{"formula": "CuMg2O3", "sg": "C2/m", "case": "(001) surface, ending in Mg over O", "xc": "r2SCAN", "Mg surface-atom displacement along the outward normal, referenced to the slab center [Å]": -0.09}
{"formula": "(10-10) In2Pd4YCa surface", "sg": "P-6m2, No. 187", "case": "outermost layer half a plane of In, subsurface CaPd2 and, on the other side, outermost layer half a plane of In, subsurface YPd2", "xc": "r2SCAN", "avg. surface energy γs [J m⁻²]": 1.23, "isotropic part of the mean tensile surface stress [N/m]": 1.2}
{"formula": "HgZnSe2", "sg": "I-42d", "case": "F on Se's site", "xc": "r2SCAN+rVV10 with HSE06 band edges", "remark": "further charges may be stable", "charge-state transition level (1+/1-) referenced to the VBM [eV]": 0.91, "charge-state transition level (1+/1-) under the CBM [eV]": 0.09}
{"formula": "(131) Sc2Se2S surface", "sg": "C2/m, No. 12", "case": "outermost layer S, subsurface Sc4Se4, from the bulk band edges", "xc": "HSE06", "ionization potential [eV]": 5.73}